r²SCAN run on BaScAuTe3 (space group No. 63) finished: volume per atom = 31 Å³ per atom
N12 run on Zr3MnAl3Si2(10-10) surface (space group No. 189), 22.7 Å film (remark: doubtful: it includes the strain energy of another functional's geometry) finished: surface energy γ = 2.1 J m⁻²
HSE06 run on TlCuS (space group No. 129), 2D slab, 2 layers finished: calculated Eg (direct) = 1.538 eV
r²SCAN run on Hf5TiC3N3 (space group No. 156), O_C (site 1 of 3), 1 in 9 finished: mean density of states in a window of roughly ±0.4 eV centred on EF = 0.262 states/eV per atom
PBEsol+DMFT run on Mn2FePdCo2 (space group No. 99) finished: long-time d-shell moment in the paramagnet (maximum over sites) = 3.715 μ_B, maximum instantaneous local moment of a d shell = 3.841 μ_B
r2SCAN+SOC run on RhPt8 (space group I4/mmm) finished: mean density of states in a window of roughly ±0.4 eV centred on EF = 1.436 states/eV per atom
HSE06+D3 run on InGaAl4Se6 (space group No. 8) finished: effective mass of electrons = 0.33 m_0
HSE06 run on BiSbSeTe2 (space group R3m), sheet, 2 layers finished: calculated Eg (direct) = 1.005 eV
WC run on Mo4Rh5Zn(110) surface (space group No. 123), 5.8 Å film finished: mean density of states in a window of roughly ±0.2 eV centred on EF = 1.078 states/eV per atom
PBEsol+DMFT run on Mn6Ga5 (space group P63/mmc) finished: long-time d-shell moment in the paramagnet (maximum over sites) = 2.076 μ_B, maximum instantaneous local moment of a d shell = 2.733 μ_B
r²SCAN run on double perovskite strontium yttrium tantalate, Ru_Ta, 1 in 4 finished: net spin magnetic moment per cell = 3 μ_B
AM05 run on Ru9Ir5 (space group No. 156) finished: mean density of states in a window of roughly ±0.4 eV centred on EF = 0.884 states/eV per atom